Calculated properties

[DD-RSH-CAM] zinc-blende ZnSe (F-43m), interstitial nitrogen atom: minimum N–Se interatomic distance in charge state +1 = 1.72 Å, minimum N–Se interatomic distance in charge state 0 = 1.82 Å, minimum N–Se interatomic distance in charge state -1 = 1.87 Å
[r2SCAN] interstitial O in amorphous In-Ga-Zn oxide (In:Ga:Zn = 3:1:2), at a site where it rests at charge 0 as a peroxide ion, with O bonded to Ga at 1.92 Å, Zn at 1.98 Å, and O bonded to Ga at 2.02 Å, Ga at 2.09 Å, Fermi level at the conduction band minimum, against ½O2 (remark: a learned potential made the glass; not checked against measurements, and a related check on crystals missed; one site in one model): defect formation energy E^f[X^q] for q = 0 = 0.71 eV, defect formation energy E^f[X^q] for q = -2 = -0.19 eV
[HSE06] alpha-Si3N4 (P31c), interstitial Ag (remark: a lower state may be missing; a charge may not be stable; this method missed its lab check on levels): ZPL energy for hole capture by the 0 charge state = 4.89 eV, relaxation energy for hole capture in charge state 0 = 0.84 eV, average vibrational quantum for hole capture by a center of charge 0 = 75 meV, Huang–Rhys factor S (lower bound, hole capture, q = 0) = 11.3, classical barrier for nonradiative hole capture in charge state 0 = 4.84 eV, peak emission energy Eem for hole capture at charge 0 (if radiative) = 4.04 eV
[optB88-vdW//r2SCAN+rVV10] amorphous Al2O3 with 7.2 OH per nm², reaction O-H* + HfCl4 → O-HfCl3* + HCl at a full inhibitor layer of (dimethylamino)trimethylsilane (bound by SiMe3(NMe2) + H* → SiC3H9* + C2H7N; 2.7 per nm²), 1.11 nm² cell (remark: not checked against measurements; one patch of a glass that a learned potential made; the slab has a lower form): ETS − E(separated reactants) = -0.12 eV, transition-state energy relative to the adsorbed state = 0.68 eV, ΔE‡ shift of the TS level by the inhibitor (inhibited − uninhibited, best site on each) = 1.40 eV, adsorbed-product state energy with respect to the isolated reactants = -0.30 eV, net reaction energy with reactants and products at infinite separation = -0.20 eV
[r2SCAN] amorphous 4:1:1 indium-gallium-zinc oxide, O atom (bonded to 3 In and 1 Zn; 3.73 Å from the defect) at interstitial H (charge +1; as a hydroxyl; nearest metals Ga at 2.5 Å, In at 2.5 Å, In at 2.5 Å, Zn at 2.7 Å and In at 3.3 Å) (remark: not checked against measurements; a learned potential made the glass; without the cell's charged background, about 0.2 eV higher per unit of positive charge; with the core hole its sign may differ): initial-state contribution to the O 1s binding energy shift from the average over O atoms in the defect-free film = 0.36 eV, O 1s BE shift (initial state only, same atom, defective minus pristine) = 0.09 eV
[HSE06 on r2SCAN+rVV10 geometries] TiO2 in the α-PbO2 structure with 2 Ti replaced by Y and 1 oxygen vacancy in a cell of 12 formula units, lowest arrangement found, stress-free, space group P1 (remark: not checked against measurements; the α-PbO2-type cell is partly reconstructed; the α-PbO2-type cell's phonons weren't tested): calculated band gap = 4.34 eV
[r2SCAN+rVV10] Se_S defect in a free-standing 1T-ZrS2 monolayer (remark: a lower bound, as the guest's own compounds aren't counted; not checked against measurements): Zr-rich formation energy for charge state q = 0, with selenium supplied from solid Se = -2.24 eV, S-rich formation energy for charge state q = 0, with selenium supplied from solid Se = 0.36 eV
[ωB97X-D3(BJ)] gaseous Ga(GeH3)Cl2⁺, doublet, cation of: dichloro(germyl)gallium: zero-point energy = 0.691 eV, min. harmonic vib. freq. = 30 cm^-1, highest harmonic vibrational frequency = 2274 cm^-1
[RPBE + transition-state theory with r2SCAN vibrations] Pt2Si (I4/mmm), Si on Pt's site paired with one Pt vacancy (remark: the same calculation in r2SCAN missed its lab check on diffusion in compounds; a lower path may exist): log10 Dd ∥ c (defect diffusivity in cm²/s, T = 300 °C) = -11.2
[LC-ωPBE-D3(BJ)/SMD//B3LYP-D4] Si–N bond cleavage by aqueous HF2⁻ in the silicon nitride cluster model Si(NH2)2F-NHSiH3, 4 further explicit waters, etchant at 1 mol/L, associative path (remark: this method missed its lab check): Gibbs energy ΔG at 25 °C of the third intermediate (an adduct) referenced to infinitely separated reactants = -7.4 kJ mol⁻¹, TS4 Gibbs energy ΔG referenced to the separate reactants at 25 °C (transfer of hydrogen) = 4.5 kJ mol⁻¹, ΔG(INT4) vs. separated reactants (adduct, 25 °C) = -2.4 kJ mol⁻¹, Gibbs energy of the hydrogen-transfer transition state TS5 referenced to infinitely separated reactants at 25 °C = 19.6 kJ mol⁻¹, free-energy difference at 25 °C (fifth intermediate, an adduct, minus separated reactants) = 16.3 kJ mol⁻¹, TS6 Gibbs energy vs. free reactants (Si-N bond rupture, 25 °C) = 22.6 kJ mol⁻¹
[r2SCAN] Zr5Sn3Se (P6_3/mcm), r2SCAN structure: average carrier speed at the Fermi level = 3.81 ×10⁵ m/s
[PBE0-D3(BJ) on r2SCAN+rVV10 geometries] a-SiBCN containing 8 at.% H (Si28B24N54C8H10 cell), reaction Si-N + HF → Si-F + H-N of one molecule with one Si-N bond, at one 1.78 Å bond picked as typical, with the attacked Si bonded to 4 N, and the leaving N to 3 Si at angles of 111° and 122° to the bond (remark: barely checked against measurements; the glass is a bond-switching model; this glass's gap and easiest reactions may be those of defects; probably about 0.2 eV too low, to judge by coupled cluster on molecules): transition-state energy relative to the gas-phase molecule and pristine glass = 0.99 eV, barrier height from the molecule's lowest-energy configuration adjacent to the bond = 1.36 eV
[DD-PBE0 on HSE06 geometries] InGaZnO4 (P2/m), indium vacancy defect, Ga and Zn ordered in rows, charge -2, spin 1/2, on the In site with 6 O at a mean 2.19 Å, about Cs symmetry, nucleus: Ga with 5 O at 1.87 to 2.17 Å, 4.8 Å from the atom with the most spin, mean of 2 alike: e²qQ/h for ⁶⁹Ga = 8.55 MHz, atomic spin population (Voronoi partitioning) = 0.000 electrons
[r2SCAN+rVV10//rev-vdW-DF2] RuH(PF3)2 adsorbate on RuAl(100), Al-terminated (remark: the same calculation in rev-vdW-DF2 missed its lab check): formation energy (reference phases: Ru(s), HF(g), PH3(g), H2(g)) = -6.45 eV
[HSE06 (partly with r2SCAN force constants) + T-matrix and Boltzmann transport] zinc-blende GaSb (F-43m), C on Ga's site, charge +1, no free-carrier scattering, 1e20 defects/cm³ (remark: the same calculation in r2SCAN missed its lab check on dopants that give free carriers; the defect's scattering is probably a little low): lattice contribution to the thermal conductivity at 200 K = 41.0 W/(m K), lattice contribution to the thermal conductivity at 400 K = 22.0 W/(m K), lattice contribution to the thermal conductivity at 600 K = 14.7 W/(m K)
[r2SCAN ΔSCF on r2SCAN+rVV10 geometries] dehydrated a-SiO2 surface carrying free OH groups (1.4 per nm²) alongside strained, exposed Si atoms, C atom (bonded to 3 H and C; 2.8 Å above the adsorbate-free surface's top heavy atom) of intact adsorbed SiMe3(NEt2), coverage 0.69 per nm² (remark: its lab check passed, but had no case like this; one small patch, and a learned potential made the glass; the surface is metastable, as it has a lower form): C 1s XPS peak position on a binding-energy scale zeroed at the adsorbate-free surface's vacuum level and calibrated with one measured line = 291.42 eV